monolayer WSi2N4 on Ru(11-20)
functional: r2SCAN+rVV10 with HSE06 band edges
remark: this method failed a lab check: a barrier's change between two contacts, against spectra
electron barrier height: 0.615 eV
hole barrier height: 2.08 eV

Re(10-10) (P6_3/mmc)/BaSi2O5(100) (Pnma) stack
functional: r2SCAN+rVV10
remark: this method failed a lab check: work of separation
work of interfacial separation: 0.919 J/m2

Eu in contact with In2AsP(001)
functional: r²SCAN
interface energy E_int: -4.13 J/m2

AlOF (space group Pnma), (101) surface
functional: r²SCAN
E_vac − E_VBM: 9.37 eV

C(111) (Fd-3m)/GaN(0001)B (P6_3mc) stack, coincidence cell 4
functional: r2SCAN+rVV10
minimum distance across the interface d_min: 1.50 Å

AuSn4(110) (Ccce)/NaN3(01-12) (R-3m) stack
functional: r2SCAN+rVV10
remark: this method failed a lab check: work of separation
work of interfacial separation: 0.236 J/m2

HoHg(110) (Pm-3m)/NdHg(110) (Pm-3m) stack
functional: r2SCAN+rVV10
work of interfacial separation: 2.21 J/m2
minimum distance across the interface d_min: 3.17 Å
ΔΦ (HoHg relative to NdHg): 0.244 eV

TbAsO4(110) (I4_1/amd)/SnO2(100) (P4_2/mnm) stack, coincidence cell 2
functional: r2SCAN+rVV10
work of interfacial separation: 1.84 J/m2
minimum distance across the interface d_min: 2.11 Å
interfacial dipole shift: -0.582 eV

LiC(011) (Immm)/BN(0001) (P6_3/mmc) interface, coincidence cell 2
functional: r2SCAN+rVV10 with HSE06 band edges
barrier height for holes going from LiC to BN: 0.576 eV
barrier height for electrons going from BN to LiC: -0.297 eV

Ca in contact with InAlAs2(001)
functional: r2SCAN with HSE06 band edges
remark: this method failed a lab check: a barrier's change between two contacts on one III–V crystal; this method failed a lab check: a barrier's change between two nitrides or other such compounds on Si or Ge
electron barrier height: 0.0906 eV
hole barrier height: 1.27 eV

SrAgP(10-10) (P6_3/mmc)/FeAs2(101) (Pnnm) interface
functional: r2SCAN+rVV10 with HSE06 band edges
barrier height for holes going from SrAgP to FeAs2: 0.297 eV
barrier height for electrons going from FeAs2 to SrAgP: -0.0842 eV

PtCoO2(0001) (R-3m)/SrTe(100) (Fm-3m) stack
functional: r2SCAN+rVV10
minimum distance across the interface d_min: 2.59 Å
interfacial dipole shift: 2.48 eV

Fm-3m TaC(100) on P-1 HfZrO4(001) [baddeleyite (001)]
functional: r2SCAN+rVV10
minimum distance across the interface d_min: 2.02 Å
interfacial dipole shift: -0.866 eV

YOF(0001) (R-3m)/LaNbO4(110) (C2/c) stack
functional: r2SCAN+rVV10
work of interfacial separation: 0.685 J/m2
minimum distance across the interface d_min: 2.40 Å
interfacial dipole shift: 0.703 eV

WSTe on WSeTe
functional: r2SCAN+rVV10 with HSE06 band edges
barrier height for electrons going from WSeTe to WSTe: 0.196 eV

Ba2SnO4(001) (I4/mmm)/CuGaO2(01-12) (R-3m) interface
functional: r2SCAN+rVV10 with HSE06 band edges
barrier height for holes going from Ba2SnO4 to CuGaO2: -1.54 eV
barrier height for electrons going from CuGaO2 to Ba2SnO4: 0.443 eV

AuSn(10-10) (P6_3/mmc)/SiSe2(010) (Ibam) stack, coincidence cell 4
functional: r2SCAN+rVV10
minimum distance across the interface d_min: 3.45 Å
interfacial dipole shift: 0.0591 eV

Al(111) (Fm-3m)/CaMg2Bi2(0001) (P-3m1) stack
functional: r2SCAN+rVV10
remark: this method failed a lab check: work of separation
work of interfacial separation: 0.913 J/m2

LaYO3(100) (Pnma)/GeTe(110) (Fm-3m) interface
functional: r2SCAN+rVV10 with HSE06 band edges
barrier height for holes going from LaYO3 to GeTe: -3.75 eV
barrier height for electrons going from GeTe to LaYO3: 2.33 eV

R-3m KHoS2(0001) on F-43m ZnSe(111)A, fit 2
functional: r2SCAN+rVV10
work of interfacial separation: 0.344 J/m2
minimum distance across the interface d_min: 3.20 Å
interfacial dipole shift: -1.74 eV

Al(111) (Fm-3m)/ZnGeN2(100) (Pna2_1) interface
functional: r2SCAN+rVV10 with HSE06 band edges
remark: this method failed a lab check: a barrier's change between two metals on one substrate
electron barrier height: 1.01 eV
hole barrier height: 2.26 eV

GeAsSe(001) (Pnna)/HfO2(001) (P4_2/nmc) interface
functional: r2SCAN+rVV10 with HSE06 band edges
barrier height for holes going from GeAsSe to HfO2: 2.19 eV
barrier height for electrons going from HfO2 to GeAsSe: -1.84 eV

LaCu2(10-10) (P6/mmm)/KTbS2(10-14) (R-3m) stack
functional: r2SCAN+rVV10
minimum distance across the interface d_min: 2.21 Å
interfacial dipole shift: 1.16 eV

CaS(100) (Fm-3m)/Ge3N4(10-10) (P31c) stack, coincidence cell 2
functional: r2SCAN+rVV10
work of interfacial separation: 1.21 J/m2
minimum distance across the interface d_min: 2.19 Å
interfacial dipole shift: -0.872 eV